With hybrid DFT (HSE06), we obtain for an O vacancy with added H and F near the interface of amorphous HfO2 on amorphous InGaZnO4 (0.0 Å from interface 1 on the amorphous HfO2 side) (remark: one site in one model) a net spin moment (charge state +2) of 0.00 μB.

Calculations on a Si vacancy with added 3 H near the interface of SiO2 on the polar faces of 4H-SiC (0.7 Å deep in 4H-SiC, interface 1, Si-face (0001) 4H-SiC/SiO2) with hybrid DFT (HSE06) (remark: one site in one model; the passivant doesn't stay bonded at the defect; the defect moves or rebonds away from this site; its rebonding leaves an atom further out short of a bond; its depth differs with its charge) yield a net spin moment (charge state +3) of 0.00 μB.

Calculations on a •N≡Si2Ga dangling bond with an added F, near the interface of Si3N4 on polar-face Al0.25Ga0.75N (1.1 Å inside a-Si3N4, from interface 1, the metal face (0001) of Al0.25Ga0.75N against Si3N4) with hybrid DFT (HSE06) (remark: one site in one model) yield a net spin moment (charge state +1) of 1 μB, a length of the F atom's shortest bond, to N (charge state +1) of 1.454 Å, an intrinsic atomic orbital (IAO) charge of the F atom (charge state +1) of -0.23 e and a largest Hirshfeld spin of one atom, on N (charge state +1) of 0.63 μB.

Calculations on O vacancy with added H near the amorphous SiO2/amorphous InGaZnO4 interface (5.6 Å from interface 2 on the amorphous SiO2 side) with hybrid DFT (HSE06) (remark: one site in one model; the passivant doesn't stay bonded at the defect; its depth differs with its charge) yield a net spin moment (charge state +2) of 1 μB, a length of the H atom's shortest bond, to O (charge state +2) of 0.991 Å, an intrinsic atomic orbital (IAO) charge of the H atom (charge state +2) of 0.43 e and a largest Hirshfeld spin of one atom, on Si (charge state +2) of 0.70 μB.